Computed values

Compound  System  Theory  Nearest-neighbour Ba–N distance, charge state +1 [Å]  off-centre displacement of the Ba atom at charge +1 [Å]  Nearest-neighbour Ba–N distance, charge state -3 [Å]  off-centre displacement of the Ba atom at charge -3 [Å]
anosovite-type tritantalum pentanitride  tantalum-site barium (BaTa), 4c site, 6-fold coordinated by nitrogen, average site–N distance 2.08 Å  HSE06  2.62  0.80  2.41  2.03